Simulation summary

compound	symmetry	system	functional	remark	result
Cd2 Cs1 P2 Rb1	No. 99	+1.6% biaxial strain in the (001) plane, other dimensions held	DFT (LDA)	-	energy relative to the unstrained structure 3.232 meV per atom; mean in-plane stress σ∥ (positive = tensile) 1.302 GPa
Mg2 O3 Zn1	No. 9	+2.4% biaxial strain in the (001) plane	PET-OMat-S (machine-learned potential)	-	energy relative to the unstrained structure 10.22 meV per atom; mean in-plane stress σ∥ (positive = tensile) 5.402 GPa
S1 Se1 Zr1	No. 156	+3% biaxial strain in the (0001) plane, other dimensions held	DFT (LDA)	-	energy relative to the unstrained structure 17.16 meV per atom; mean in-plane stress σ∥ (positive = tensile) 4.190 GPa
TiSi3C4	Pmm2	+1% biaxial strain in the (001) plane	DFT-PBEsol	-	energy relative to the unstrained structure 2.192 meV per atom; mean in-plane stress σ∥ (positive = tensile) 3.167 GPa
sphalerite zinc telluride	-	+2.4% uniaxial strain along [001], other dimensions held	DFT (r2SCAN)	-	energy relative to the unstrained structure 3.456 meV per atom; uniaxial normal stress (compression negative) 1.690 GPa
corundum-type gallia	-	-2.4% biaxial strain in the (10-10) plane	DFT (r2SCAN)	-	energy relative to the unstrained structure 14.27 meV per atom; mean in-plane stress σ∥ (positive = tensile) -10.06 GPa
scheelite-type calcium molybdenum oxide	No. 88	-1% uniaxial strain along [001]	r2SCAN+rVV10	-	energy relative to the unstrained structure 0.582 meV per atom; uniaxial normal stress (compression negative) -1.196 GPa
rhombohedral lanthanum iron oxide	-	+1.2% biaxial strain in the (0001) plane	DFT-PBEsol	doubtful	energy relative to the unstrained structure 2.903 meV per atom; mean in-plane stress σ∥ (positive = tensile) 3.319 GPa